First-principles data

Formula & System & Method & Result \\
\hline
gaseous AlH2(nPr) & - & PBE0-D3(BJ) & distance from the central Al to the ligand H atom 1.589 Å; distance from the central Al to the ligand C atom 1.959 Å; q(Al) of the central atom, IAO 0.82 e; Q$_{Bader}$ of the central Al 2.24 e \\
gaseous AlH2(OSiH3) & name: dihydrido(siloxo)aluminium & ωB97X-D3(BJ) & Al–H distance (center to ligand) 1.576 Å; R_Al–O 1.683 Å; θ_H-Al-H 124 deg; θ(H–Al–O) 118 deg \\
gaseous AlH3(PH3) & - & PBE0-D3(BJ) & distance from the central Al to the ligand H atom 1.596 Å; distance from the central Al to the ligand P atom 2.515 Å; q(Al) of the central atom, IAO 0.39 e; Q$_{Bader}$ of the central Al 2.22 e \\
gas-phase reaction Al(CH3)3 + SiH(NH2)3 → AlH(CH3)2 + Si(CH3)(NH2)3 & second reactant: a molecular model of a hydride on nitride; surface modeled: silicon nitride & ωB97X-D3(BJ) & length of the newly formed Al–H bond in the first product 1.59 Å; Mayer bond index for the Al-H bond formed in the first product 0.94; Hirshfeld stockholder charge on the first product's aluminum atom 0.55 e; length of the newly formed Si–C bond in the second product 1.87 Å; Mayer bond order of the second product's new silicon–carbon bond 1.12; charge on the silicon centre in the second product by Hirshfeld partitioning 0.45 e \\
gaseous AlHI2⁻ & doublet, anion of: hydridodiiodoaluminium & ωB97X-D3(BJ) & R_Al–H 1.611 Å; Al–I distance (center to ligand) 2.595 Å; θ(H–Al–I) 107 deg; θ_I-Al-I 107 deg \\
protonolysis reaction AlH(CH$_{3}$)$_{2}$(g) + N$_{2}$H$_{4}$(g) → Al(NH$_{2}$NH)(CH$_{3}$)$_{2}$(g) + H$_{2}$(g) & - & ωB97X-D3(BJ) & R_Al–H (reacting bond in reactant 1) 1.59 Å; MBO(Al–H) for the reacting bond in the first reactant 0.94; Hirshfeld charge q_Al in reactant 1 0.55 e; second reactant's reacting H–N bond length 1.02 Å; Mayer bond order of the reacting H-N bond in the second reactant 0.99 \\
gaseous AlH2Et⁻ & doublet, anion of: ethyldihydridoaluminium & ωB97X-D3(BJ) & Al–H distance (center to ligand) 1.641 Å; Al–C distance (center to ligand) 2.023 Å; θ(C–Al–H) 110 deg; θ_H-Al-H 111 deg \\
exchange reaction Al(C$_{2}$H$_{5}$)$_{3}$(g) + BH$_{3}$(g) → AlH(C$_{2}$H$_{5}$)$_{2}$(g) + BH$_{2}$CH$_{2}$CH$_{3}$(g) & - & ωB97X-D3(BJ) & length of the newly formed Al–H bond in the first product 1.60 Å; Mayer bond index for the Al-H bond formed in the first product 0.95; Hirshfeld stockholder charge on the first product's aluminum atom 0.54 e; length of the newly formed B–C bond in the second product 1.56 Å; Mayer bond order of the second product's new boron–carbon bond 1.10; charge on the boron centre in the second product by Hirshfeld partitioning 0.17 e \\
reactant complex of the gas-phase ligand exchange WH2Cp2 + AlCl3 → WHCp2Cl + AlHCl2 & singlet & ωB97X-D3(BJ) & Al-H internuclear distance for the bond formed in going from reactants to products 1.98 Å; aluminum-hydrogen bond order from Mayer analysis for the bond that the reaction forms 0.20 \\
vapor-phase conversion of RuCl4 and AlH3 into RuHCl3 and AlH2Cl by exchange of ligands & - & ωB97X-D3(BJ) & second reactant's reacting Al–H bond length 1.59 Å; Mayer bond order of the reacting Al-H bond in the second reactant 0.95; Hirshfeld charge at the Al center of the second reactant 0.49 e \\
the product complex of the gas-phase ligand exchange SiH3N(CH3)2 + Al(C2H5)3 → SiH2(CH2CH3)(N(CH3)2) + AlH(C2H5)2 & singlet & ωB97X-D3(BJ) & Al-H internuclear distance for the bond formed in going from reactants to products 1.61 Å; aluminum-hydrogen bond order from Mayer analysis for the bond that the reaction forms 0.97 \\
gaseous AlH2(SH) & name: dihydrido(sulfanyl)aluminium & ωB97X-D3(BJ) & Al–H distance (center to ligand) 1.577 Å; R_Al–S 2.175 Å; θ_H-Al-H 124 deg; smallest H–Al–S bond angle 117 deg; maximum H-Al-S angle 119 deg \\
gaseous AlH2(SiMe3)⁺ & doublet, cation of: dihydrido(trimethylsilyl)aluminium & ωB97X-D3(BJ) & Al–H distance (center to ligand) 1.563 Å; R_Al–Si 2.544 Å; θ_H-Al-H 142 deg; smallest H–Al–Si bond angle 108 deg; maximum H-Al-Si angle 110 deg \\
gaseous AlH2(OiPr) & name: dihydrido(isopropoxo)aluminium & ωB97X-D3(BJ) & Al–H distance (center to ligand) 1.585 Å; R_Al–O 1.690 Å; θ_H-Al-H 124 deg; smallest H–Al–O bond angle 117 deg; maximum H-Al-O angle 119 deg \\
gaseous AlH(NMe3) & name: hydrido(trimethylamine)aluminium & ωB97X-D3(BJ) & Al–H distance (center to ligand) 1.672 Å; R_Al–N 2.188 Å; θ(H–Al–N) 85 deg \\
gas-phase adduct of AlH(CH$_{3}$)$_{2}$ with HCOOH preceding protonolysis to Al(HCOO)(CH$_{3}$)$_{2}$ and H$_{2}$ & singlet & ωB97X-D3(BJ) & aluminum–hydrogen distance for the bond that the reaction cleaves 1.67 Å; Al-H MBO (bond broken on reaction) 0.71; hydrogen–oxygen distance for the bond that the reaction cleaves 1.04 Å; H-O MBO (bond broken on reaction) 0.75; Al-O internuclear distance for the bond formed in going from reactants to products 1.96 Å; aluminum-oxygen bond order from Mayer analysis for the bond that the reaction forms 0.50 \\